Simulation summary

YbNiPtAs2 [P4/mmm], (2,2) superlattice | DFT (r2SCAN) | D_calc 10.95 g/cm^3 | ⟨dNN⟩ 2.578 angstrom | unit-cell edge length a 4.164 angstrom | lattice constant c 20.17 angstrom | mean interatomic distance between nickel and its 4 nearest neighbouring atoms 2.354 angstrom | mean interatomic distance between platinum and its 4 nearest neighbouring atoms 2.520 angstrom
ordered BaMo0.5W0.5O4 [P2/c], (2,2) superlattice | SevenNet-l3i5 (machine-learned potential) | bulk modulus K 54 GPa
Ni4Si [I4/m] | PBEsol+DMFT | maximum long-time d-shell magnetic moment in the paramagnetic phase 0.120 μ_B | highest instantaneous on-site magnetic moment of the d electrons 0.998 μ_B | quasiparticle mass enhancement 1.521
Ni3Pd3Cd2 [P-6m2], (1,1) superlattice | MACE-MPA-0 (machine-learned potential) | atomic volume 15 Å³/atom